Computed values

[r²SCAN on r²SCAN+rVV10 geometries] pristine Cu(111), surface Cu atom (bonded to 9 Cu, and to Si of the adsorbate; level with the adsorbate-free surface's top heavy atom) beside intact adsorbed SiCl3, adsorbed at an areal density of 1.14/nm²: ground-state QTAIM charge of Cu = -0.18 e, Bader charge of Cu with the core hole (hole charge included) = 0.36 e